Calculated properties

rhombohedral WRu₄NiAl₂ (R-3m); r²SCAN+rVV10; V/N 13 A^3/atom